a collision-limit estimate on PBE0-D3(BJ) run on gas-phase reaction AlCl2(NHtBu) → AlCl2 + NHtBu (remark: not checked against measurements) finished: log10 of an upper bound on the high-pressure rate constant in s⁻¹ at 200 °C = -24.0, log10 of an upper bound on the high-pressure rate constant in s⁻¹ at 300 °C = -16.3, log10 of an upper bound on the high-pressure rate constant in s⁻¹ at 400 °C = -10.9
a collision-limit estimate on ωB97M(2)//PBE0-D3(BJ) run on gas-phase reaction LaCp2(NCO) → LaCp2 + NCO (remark: not checked against measurements) finished: log10 of an upper bound on the high-pressure rate constant in s⁻¹ at 200 °C = -39.7, log10 of an upper bound on the high-pressure rate constant in s⁻¹ at 300 °C = -29.7, log10 of an upper bound on the high-pressure rate constant in s⁻¹ at 400 °C = -22.7
a collision-limit estimate on r2SCAN-D4//PBE0-D3(BJ) run on gas-phase reaction [V(OEt)4]2 → 2 V(OEt)4 (remark: not checked against measurements; a ground state's spin is unsure) finished: log10 of an upper bound on the high-pressure rate constant in s⁻¹ at 200 °C = 9.9, log10 of an upper bound on the high-pressure rate constant in s⁻¹ at 300 °C = 11.9
a collision-limit estimate on ωB97M(2)//PBE0-D3(BJ) run on gas-phase reaction Ti(NMe2)3(hfac) → Ti(NMe2)3 + hfac, hfac: hexafluoroacetylacetonato (remark: not checked against measurements) finished: log10 of an upper bound on the high-pressure rate constant in s⁻¹ at 200 °C = -31.9, log10 of an upper bound on the high-pressure rate constant in s⁻¹ at 300 °C = -22.6, log10 of an upper bound on the high-pressure rate constant in s⁻¹ at 400 °C = -16.0